Simulation summary

r2SCAN+D3(BJ)-ATM gives Cs2SeF2Br2Cl2 (space group #69) a ⟨ε_∞⟩ of 3.251 and a polarization-averaged long-wavelength refractive index of 1.803.